DFT (PBE) gives Co<sub>2</sub>CuAl<sub>3</sub> (C2/m) ((001) in-plane biaxial strain of -2.4%) a net magnetic moment of 0.17 μB per atom.
DFT (PBE) predicts that AgCrTe2 (R3m) (+2% biaxial strain in the (0001) plane) has a net magnetic moment of 0.75 μB per atom.
PBE+U predicts that Li<sub>3</sub>MnNi<sub>4</sub>O<sub>8</sub> (C2/m) has a net magnetic moment of 0.00 μB per atom.
r2SCAN meta-GGA gives Co<sub>2</sub>PtPd (Cmmm) a net magnetic moment of 1.21 μB per atom.
WC predicts that Co<sub>2</sub>AgCu (P-6m2) (keeping the Co<sub>2</sub>AgAl lattice) has a net magnetic moment of 0.85 μB per atom.
AM05 predicts that KFe<sub>2</sub>Se<sub>3</sub> (Cmcm) has a net magnetic moment of 0.95 μB per atom.
PW91 gives a 2D sheet of SnCrTe<sub>3</sub> a net magnetic moment of 0.60 μB per atom.
DFT (PBE) gives GdNiGa<sub>2</sub> (Cmmm) a net magnetic moment of 1.78 μB per atom.
DFT (PBE) gives SrFe<sub>3</sub>Ni<sub>6</sub>As<sub>5</sub> (P6<sub>3</sub>/mmc) a net magnetic moment of 0.07 μB per atom.
DFT-LDA predicts that L12 Ni<sub>3</sub>Al (remark: doubtful: the smearing may have much effect on the result) has a net magnetic moment of 0.00 μB per atom. In the lab, it shows a saturation moment per atom of 0.0563 μB (magnetization measurement).
DFT (PBE) predicts that Na2Ti2Sb2O (I4/mmm) (+3.6% biaxial strain in the (110) plane) has a net magnetic moment of 0.00 μB per atom.
DFT (PBE) gives MoCo (Pm-3m) a net magnetic moment of 1.03 μB per atom.
optB88-vdW predicts that MnSe (P6<sub>3</sub>/mmc) (remark: not the ground state) has a net magnetic moment of 2.26 μB per atom.
revPBE gives FeNiCdZn (Pmm2) ((001) in-plane biaxial strain of +2.4%) a net magnetic moment of 0.80 μB per atom.
DFT (PBE) predicts that Fe<sub>5</sub>Co<sub>2</sub>Ni<sub>3</sub> (P2/m) (-2% strain applied along the [010] axis) has a net magnetic moment of 1.71 μB per atom.
DFT (PBE) predicts that TiY<sub>2</sub>Ge<sub>2</sub> (P4/mbm) has a net magnetic moment of 0.34 μB per atom.